Simulation summary

Co6HfTiNbSi6 (Fmm2) by r2SCAN -> ΔE_f -0.58 eV atom⁻¹
TiPt2 (I41/amd) by OFR2 (remark: doubtful: it includes the strain energy of another functional's geometry) -> ΔE_f -0.89 eV atom⁻¹
CoNi (P-3m1) by SCAN (remark: doubtful: it includes the strain energy of another functional's geometry) -> ΔE_f -0.02 eV atom⁻¹
Hf3Zr2In3 (Immm) by HSE06 -> ΔE_f -0.24 eV atom⁻¹
Nb5Ag3 (Cmm2) by r2SCAN+SOC (remark: doubtful: it includes the strain energy of another functional's geometry) -> ΔE_f 0.11 eV atom⁻¹
In4SnTe4 (Pa-3) by r2SCAN -> ΔE_f -0.40 eV atom⁻¹
CoPtNi2Si4 (Amm2), Amm2 order with 60% unlike pairs by LDA (remark: doubtful: it includes the strain energy of another functional's geometry) -> ΔE_f -0.40 eV atom⁻¹
Ca2PbBr6 (P-31m) by LDA -> ΔE_f -1.97 eV atom⁻¹